Computed values

Bi2Se2Te, sheet, +1.6% biaxial strain in its plane
functional: r2SCAN
valence band maximum below the vacuum level: 6.18 eV

AlCl₃, nanosheet, biaxially strained in plane by -1%
functional: PBE0@PBE
valence band maximum below the vacuum level: 9.22 eV

GaIn₃Se₃S, nanosheet
functional: PBE
valence band maximum below the vacuum level: 6.02 eV

As4Se3S3, sheet
functional: PBE
remark: doubtful
valence band maximum below the vacuum level: 5.33 eV

SnO, nanosheet
functional: r2SCAN
valence band maximum below the vacuum level: 5.68 eV

MoW₃S₇Te, nanosheet, biaxially strained in plane by +2.4%
functional: r2SCAN
remark: doubtful
valence band maximum below the vacuum level: 5.28 eV

WMoO6, sheet, -0.75% biaxial strain in its plane
functional: revTPSS
remark: doubtful
valence band maximum below the vacuum level: 8.18 eV

W₂Se₃Te, nanosheet, biaxially strained in plane by +2%
functional: r²SCAN+rVV10
remark: doubtful
valence band maximum below the vacuum level: 5.50 eV

Mo₂SSe₃, nanosheet, uniaxial ΔL/L0 = +1% along the in-plane direction orthogonal to a shortest lattice vector
functional: r2SCAN
remark: doubtful
valence band maximum below the vacuum level: 5.49 eV

Bi₂OSe₂, nanosheet
functional: PBE+D3(BJ)
valence band maximum below the vacuum level: 5.30 eV

WPBr, sheet
functional: HSE06
remark: doubtful
valence band maximum below the vacuum level: 6.54 eV

GaAsSe₂Te, nanosheet
functional: PBE
remark: doubtful
valence band maximum below the vacuum level: 5.38 eV

Hf₄N₄Cl₃Br, nanosheet
functional: r²SCAN+rVV10
remark: doubtful
valence band maximum below the vacuum level: 6.45 eV

Sc₂Se₂Te, nanosheet
functional: revPBE
remark: doubtful
valence band maximum below the vacuum level: 5.27 eV

Re₂Mo₂WS₁₀, nanosheet, biaxially strained in plane by +1.2%
functional: PBE
valence band maximum below the vacuum level: 4.81 eV

WMo2S6, sheet, +0.8% biaxial strain in its plane
functional: PBEsol
valence band maximum below the vacuum level: 5.92 eV